r2SCAN meta-GGA predicts that the (110) facet of IrGe<sub>2</sub> (iridium germanide) (Fm-3m, No. 225) (slab thickness = 12.5 Å) has a mean nearest-neighbour distance of 2.522 Å, a film thickness measured between the outermost atomic centers of 10.32 Å and a minimum interatomic distance of 2.498 Å. r2SCAN meta-GGA gives the (001) facet of La<sub>4</sub>YSe<sub>5</sub> (lanthanum yttrium selenide) (I4/m, No. 87) (slab thickness = 9.0 Å) a mean nearest-neighbour distance of 2.907 Å, a film thickness measured between the outermost atomic centers of 6.424 Å and a minimum interatomic distance of 2.724 Å. r2SCAN meta-GGA gives the (100) facet of Au<sub>2</sub>Cu<sub>2</sub>SnSb (gold copper tin antimonide) (I4mm, No. 107) (slab thickness = 6.2 Å) a mean nearest-neighbour distance of 2.638 Å, a film thickness measured between the outermost atomic centers of 4.466 Å and a minimum interatomic distance of 2.579 Å. r2SCAN meta-GGA predicts that the (100) facet of LaRuFeP<sub>2</sub> (lanthanum ruthenium iron phosphide) (I-4m2, No. 119) (slab thickness = 9.8 Å) has a mean nearest-neighbour distance of 2.363 Å, a film thickness measured between the outermost atomic centers of 8.494 Å and a minimum interatomic distance of 2.141 Å. HSE06 hybrid DFT gives the (110) facet of TlCuHfS<sub>3</sub> (thallium copper hafnium sulfide) (Cmcm, No. 63) (slab thickness = 7.1 Å) a mean nearest-neighbour distance of 2.423 Å, a film thickness measured between the outermost atomic centers of 6.113 Å and a minimum interatomic distance of 2.208 Å. r2SCAN meta-GGA gives intermetallic Co<sub>2</sub>Ni<sub>3</sub>Cu (0001) (P-3m1, No. 164) (slab thickness = 18.2 Å) a mean nearest-neighbour distance of 2.450 Å, a film thickness measured between the outermost atomic centers of 16.40 Å and a minimum interatomic distance of 2.431 Å. r²SCAN+D3(BJ) gives a two-dimensional (2D) nanosheet of ReWS<sub>3</sub>Se (Cm, No. 8) (2-layer-thick film) a mean nearest-neighbour distance of 2.403 Å, a distance between the outermost atomic planes of 9.675 Å and an average interlayer spacing of 6.304 Å. r2SCAN meta-GGA gives intermetallic RuCuAl<sub>3</sub> (110) (I4mm, No. 107) (slab thickness = 6.6 Å) a mean nearest-neighbour distance of 2.541 Å, a film thickness measured between the outermost atomic centers of 4.612 Å and a minimum interatomic distance of 2.463 Å. r2SCAN meta-GGA predicts that the (100) surface of VHfTaC3 (I4mm) (9.4 Å film) has a mean nearest-neighbour distance of 2.079 Å, a film thickness measured between the outermost atomic centers of 7.993 Å and a minimum interatomic distance of 1.950 Å. r2SCAN meta-GGA predicts that the (100) surface of NbCoP (Pnma) (9.1 Å film) has a mean nearest-neighbour distance of 2.304 Å, a film thickness measured between the outermost atomic centers of 8.715 Å and a minimum interatomic distance of 2.109 Å. r2SCAN meta-GGA predicts that Hg<sub>4</sub>CdSTe<sub>4</sub> (100) (Imm2, No. 44) (slab thickness = 6.8 Å) has a mean nearest-neighbour distance of 2.694 Å, a film thickness measured between the outermost atomic centers of 5.087 Å and a minimum interatomic distance of 2.505 Å. DFT (PBEsol) gives the (110) surface of MnCo3Al4 (P4/mmm) (10.0 Å film) a mean nearest-neighbour distance of 2.421 Å, a film thickness measured between the outermost atomic centers of 8.226 Å and a minimum interatomic distance of 2.366 Å.